Simulation summary

formula, space group, case, theory, remark, bulk modulus [GPa]
ReW₈, I4/mmm, -, PET-OMat-S (machine-learned potential), -, 296
NiCoRuV, Pmmm, -, PET-OMat-S (machine-learned potential), -, 226
Cu₃Pt₄Mn, Pmmm, -, MACE-MPA-0 (machine-learned potential), -, 184
TiMnCu₂S₄, Fmm2, on the lattice of Cu2MnZrS4, r2SCAN meta-GGA, -, 61
TaFe3, Fm-3m, -, PET-OMat-S (machine-learned potential), -, 176
C6H6N2O2Se, P-1, -, rVV10, -, 15
IrLi₂NaH₆, P3̄m1, -, GGA-PBEsol, -, 25
Ga₂Cu₃Pd₃, Pmmm, -, r2SCAN meta-GGA, -, 166
Au₃Ag₂MgSr, C2, on the lattice of CaMgAg2Au3, MACE-MPA-0 (machine-learned potential), -, 85
Cu₃PtMg₄, P4/mmm, -, SevenNet-0 (machine-learned potential), -, 82
Cd₆S₃SeTe₂, Cm, -, PET-MAD-S 1.6 (machine-learned potential), -, 48
ordered MoPdGe₀.₅Si₀.₅, Pmc2₁, -, PET-OMat-S (machine-learned potential), -, 192
AgCu₃, Pmmn, -, PET-OMat-S (machine-learned potential), -, 124
ordered CaAl₁.₅Ga₀.₅Se₄, Pm, -, MACE-MPA-0 (machine-learned potential), -, 35
YGeTaO₆, P312, -, SevenNet-l3i5 (machine-learned potential), -, 153
Ga₄As₃Bi, P4̄3m, -, r2SCAN meta-GGA, -, 60
Sr3Ca3As4Bi2, P-62m, -, PET-OMAD-S+D3(BJ) (machine-learned potential), -, 44
PtCo₅TaTi, Pmm2, -, r2SCAN meta-GGA, -, 258
Cr₃Ti₂Sc, P4/mmm, -, SevenNet-l3i5 (machine-learned potential), not the ground state, 144
Ga₅InP₃Sb₃, P3m1, -, PET-OMat-S (machine-learned potential), -, 51
GaAl3P3As, P3m1, -, GGA-PBEsol, -, 82
Ca3GeSe4, P4/mmm, -, r2SCAN meta-GGA, -, 54
Co₂MoHf₃Ge₃, Amm2, -, HSE06 hybrid DFT, -, 183
K2AlInSb2, Cm, -, DFT-LDA, -, 26
HfCs₂F₄I₂, I4/mmm, -, r2SCAN meta-GGA, -, 12
RuPd4IrSi3, Amm2, -, MACE-MPA-0 (machine-learned potential), -, 199
Mn₈CrVAl₆, I4/mmm, -, r2SCAN meta-GGA, doubtful, 87
PtMnS₄, C2/m, -, BEEF-vdW, -, 27
Ta₂BaK₂O₇, I4/mmm, -, DFT-LDA, -, 123
TaCoIrAl5, Pmm2, -, MACE-MPA-0 (machine-learned potential), -, 162
Sc₂AgAsSe₂, I4̄m2, on the lattice of AgIn2AsSe2, GGA-PBEsol, -, 50
Ta₂PbO₆, P3̄1m, -, MACE-MPA-0 (machine-learned potential), -, 105